First-principles data

1. rhombohedral Zn$_{5}$S$_{2}$Se$_{2}$Te (R3m), biaxially strained by +1.5% in the (10-10) plane: HSE12+SOC calculated direct band gap 1.080 eV, strain energy E$_{s}$ 3.744 meV atom⁻¹, mean in-plane stress σ$_{∥}$ (positive = tensile) 1.726 GPa
2. orthorhombic SrInCuS$_{3}$ (Cmcm): PBEsol ΔH$_{f}$ -1.01 eV/atom
3. tetragonal YPt$_{2}$Zn (P4/mmm): MS2 cell volume per atom 17.1 A^3/atom
4. monoclinic BeCu$_{2}$SnSe$_{2}$S$_{2}$ (C2): LDA cell volume per atom 18.9 A^3/atom
5. cubic carbon ditelluride (Pa-3), at 3 gigapascals: rVV10 calculated energy gap 0.53 eV
6. rhombohedral SrThCl$_{6}$ (R-3): r2SCAN+D4 ΔH$_{f}$ -2.65 eV/atom
7. rhombohedral Al$_{5}$N$_{2}$P$_{2}$Sb (R3m), lattice parameters set to Ga$_{5}$N$_{2}$P$_{2}$Sb values: HSE06 calculated energy gap 0.00 eV
8. trigonal In$_{2}$Ga$_{2}$PAs$_{3}$ (P3m1), +2.4% uniaxial deformation along [0001]: PET-OMAD-S (machine-learned potential) strain energy E$_{s}$ 5.059 meV atom⁻¹, uniaxial stress (tension positive) 2.681 GPa
9. CsSbTeO6 (P312): r2SCAN+rVV10 ΔH$_{f}$ -1.54 eV/atom
10. trigonal InGeS$_{3}$ (P-31m): SevenNet-l3i5 (machine-learned potential) (remark: doubtful: it includes the strain energy of another functional's geometry) ΔH$_{f}$ -0.40 eV/atom
11. rhombohedral AuCoS$_{2}$ (R-3m): PBEsol θ$_{D}$ from elastic constants 314.6 K
12. trigonal Ga$_{6}$PSb$_{5}$ (P3m1): r2SCAN ΔH$_{f}$ -0.22 eV/atom